DFT results

Formula	Space group	System	Method	Result
LaAuSO2	P21	-2.4% biaxial strain in the (001) plane	HSE06	a-axis length 3.949 Å; b 6.680 Å; lattice constant c 7.652 Å; density 6.711 g/cm3; mean distance to the closest neighbouring atom 2.125 Å; shortest center-to-vertex distance in the S coordination polyhedron 2.315 Å
HgP₂	Pna2₁	-1.5% uniaxial strain along [001]	r2SCAN	a-axis length 9.906 Å; b 5.475 Å; lattice constant c 5.075 Å; density 6.336 g/cm3; mean distance to the closest neighbouring atom 2.284 Å; shortest center-to-vertex distance in the P coordination polyhedron 2.173 Å